Simulation summary

[GGA-PBE] CrRu2Ir5 (Cmmm): rigidity modulus = 211 GPa, modulus of elasticity = 517 GPa
[r²SCAN] C14 ZrAl2 (P63/mmc): rigidity modulus = 99 GPa, modulus of elasticity = 234 GPa
[r²SCAN] PbCdSr2 (Fm-3m): rigidity modulus = 23.6 GPa, modulus of elasticity = 56 GPa
[r²SCAN] Y2CdO2Cl4 (P21/m): rigidity modulus = 17 GPa, modulus of elasticity = 42 GPa
[r²SCAN] PtOsLaP2 (P4/nmm): rigidity modulus = 78 GPa, modulus of elasticity = 202 GPa
[r²SCAN] RuU2C2 (I4/mmm): rigidity modulus = 46 GPa, modulus of elasticity = 127 GPa
[r²SCAN] Al2Au2Sr (P4/nmm): rigidity modulus = 29 GPa, modulus of elasticity = 79 GPa
[r²SCAN] AlAuEu (Pnma): rigidity modulus = 27 GPa, modulus of elasticity = 71 GPa
[r²SCAN] Be3Re2B (P6_3/mmc): rigidity modulus = 166.4 GPa, modulus of elasticity = 418 GPa
[r²SCAN] AgKC2 (P4/mmm): rigidity modulus = 16 GPa, modulus of elasticity = 40 GPa
[r2SCAN+rVV10] RhPdAg2Cd4 (P4/mmm): rigidity modulus = 35 GPa, modulus of elasticity = 95 GPa
[r2SCAN+rVV10] ferric sulfide (Cmc2_1): rigidity modulus = 19 GPa, modulus of elasticity = 46 GPa
[r²SCAN] KB2O3F (P-3): rigidity modulus = 38 GPa, modulus of elasticity = 93 GPa
[r²SCAN] Nb2InCTe2 (P-3m1): rigidity modulus = 24 GPa, modulus of elasticity = 62 GPa
[r²SCAN] Ti4MoGeB2 (I4/mcm): rigidity modulus = 108 GPa, modulus of elasticity = 268 GPa
[r2SCAN+rVV10] CsCaBi (P4/nmm): rigidity modulus = 8.3 GPa, modulus of elasticity = 21.6 GPa
[r2SCAN+rVV10] RbCuTiTe3 (P21/m): rigidity modulus = 14 GPa, modulus of elasticity = 36 GPa
[GGA-PBE] Hf3Ge2B4 (P-3m1): rigidity modulus = 115 GPa, modulus of elasticity = 278 GPa
[r²SCAN] Al2Ca3Si2B12 (I4/mmm): rigidity modulus = 66 GPa, modulus of elasticity = 169 GPa
[r²SCAN] CuLi2SiO4 (I-42m): rigidity modulus = 57 GPa, modulus of elasticity = 145 GPa
[r2SCAN+rVV10] ZnBaAsF (P4/nmm): rigidity modulus = 33 GPa, modulus of elasticity = 83 GPa
[r2SCAN+rVV10] HfCu2Cl4F2 (Fmmm): rigidity modulus = 14 GPa, modulus of elasticity = 36 GPa
[r²SCAN] ReSc3C4 (Immm): rigidity modulus = 136 GPa, modulus of elasticity = 333 GPa
[r²SCAN] Na2FeN2 (Ibam): rigidity modulus = 25 GPa, modulus of elasticity = 66 GPa